Calculated properties

LDA on r2SCAN+rVV10 geometries gives an unsupported 6-cation-layer ZrO2 (001) slab cleaved from the monoclinic P21/c phase (2×1 cell, bare, doped with 2 Ga for Zr and 1 O vacancy per 54 Å² cell, dopants in the outermost cation layer) (remark: the same calculation in r2SCAN+rVV10 missed its lab check; the doped film is only metastable with the dopants in the middle) an E_seg of Ga from mid-film, negative = favorable of -0.943 eV per Ga.
r2SCAN+rVV10 predicts that a free-standing (101) film of 6 cation layers cut from anatase (I41/amd) TiO2 (2×1 cell, bare, doped with 2 Ga for Ti and 1 O vacancy per 39 Å² cell, dopants in the outermost cation layer) (remark: this method missed its lab check) has an E_seg of Ga from mid-film, negative = favorable of -0.358 eV per Ga.